DFT results

With HSE12s, we obtain for the (110) face of tetragonal Co3 Hf2 Zr1 (P4/mmm, tetragonal) (6.6 Å thick) a calculated band gap of 0.00 eV.
With vdW-DF3-opt2, we obtain for orthorhombic Ba3 Ge2 Mg1 (Ibam, orthorhombic) (remark: doubtful: the gap is so narrow that the bands may be crossed or inverted) a calculated band gap of 0.03 eV.
With r2SCAN meta-GGA, we obtain for orthorhombic La1 Si4 Y3 (Amm2, orthorhombic) a calculated band gap of 0.00 eV.
With HSE06 hybrid DFT, we obtain for the (001) face of tetragonal barium orthogermanate (Ba2GeO4) (I4/mmm, tetragonal) (12.9 Å thick) a calculated band gap of 3.18 eV.
With HSE06 hybrid DFT, we obtain for the (010) face of orthorhombic ordered Sc0.6Ga0.2Al0.2N (Imm2, orthorhombic) (8.8 Å thick) a calculated band gap of 1.97 eV.
With HSE06 hybrid DFT, we obtain for MgScNiCu (F-43m) a calculated band gap of 0.00 eV.
Calculations on HfTaNb (P3m1) with r2SCAN+SOC yield a calculated band gap of 0.00 eV.
Calculations on the (10-10) face of hexagonal Ga5 Rh1 Zr3 (P-62m, hexagonal) (22.9 Å thick) with HSE06 hybrid DFT yield a calculated band gap of 0.00 eV.
Calculations on a film, in (111) orientation, of Tl3 Yb1 (thickness ≈ 8 Å) with HSE06 hybrid DFT (remark: 4f levels left out) yield a calculated band gap of 0.00 eV.
Calculations on BeAg2SnTe2S2 (C2) with HSE06 hybrid DFT yield a calculated band gap of 1.39 eV.
With HSE06 hybrid DFT, we obtain for LaCoBN (P4/nmm) a calculated band gap of 0.00 eV.
With PBEsol+DMFT, we obtain for the (11-20) face of rhombohedral Au1 Cr1 Te2 (R-3m, rhombohedral) (9.9 Å thick) a calculated band gap of 0.00 eV.
With HSE06 hybrid DFT, we obtain for the (100) face of orthorhombic Au1 Ni1 Sn2 (Pmmn, orthorhombic) (7.7 Å thick) a calculated band gap of 0.00 eV.
Calculations on the (100) surface of Pt2Ni2Cu5Al (C2) (6.3 Å film) with DFT (PBEsol) yield a calculated band gap of 0.00 eV.
With HSE06 hybrid DFT, we obtain for the (110) face of monoclinic In2 Pd8 Zn1 (C2/m, monoclinic) (7.8 Å thick) a calculated band gap of 0.00 eV.
Calculations on the (100) face of orthorhombic Ga2 Sn1 Sr1 Zn1 (Imm2, orthorhombic) (4.5 Å thick) with r2SCAN meta-GGA yield a calculated band gap of 0.00 eV.
With DFT-LDA, we obtain for the (10-10) surface of Ta2Fe3Co (P63/mmc) (12.2 Å film) a calculated band gap of 0.00 eV.
With BEEF-vdW, we obtain for orthorhombic Co2 Ir1 Ni3 Rh2 (Fmmm, orthorhombic) a calculated band gap of 0.00 eV.
With GW (G₀W₀@PBEsol), we obtain for orthorhombic Hg1 Mg2 S3 (Fdd2, orthorhombic) a calculated band gap of 2.74 eV.
Calculations on a 2D slab of monoclinic Hf3 Se6 Te2 V1 (Pm, monoclinic) (1L) with HSE06+D3(BJ) yield a calculated band gap of 0.00 eV.
Calculations on a film, in (110) orientation, of Rh1 Ru1 Ti1 Zn1 (thickness ≈ 9 Å) with optPBE-vdW yield a calculated band gap of 0.00 eV.
With r2SCAN+SOC, we obtain for the (010) face of orthorhombic Ir1 La2 Mg4 Rh1 (Amm2, orthorhombic) (4.1 Å thick) a calculated band gap of 0.00 eV.
With HSE06 hybrid DFT, we obtain for tetragonal In2 La1 Ni9 (P4/mbm, tetragonal) a calculated band gap of 0.00 eV.
With HSE06 hybrid DFT, we obtain for rhombohedral ordered Zr1.5Ti1.5Ir (R32, rhombohedral) a calculated band gap of 0.00 eV.